Simulation summary

monoclinic SnCdAu2S3Se (Cm)
functional: HSE06 hybrid DFT
mean distance between the gold site and the 4 closest atoms: 2.700 Å

tetragonal Au2LiSbS4 (I-4)
functional: r2SCAN meta-GGA
remark: doubtful: two programs disagree under PBEsol
mean distance between the gold site and the 4 closest atoms: 2.500 Å

AuGaI4 (I-4)
functional: r2SCAN meta-GGA
remark: doubtful
mean distance between the gold site and the 4 closest atoms: 2.794 Å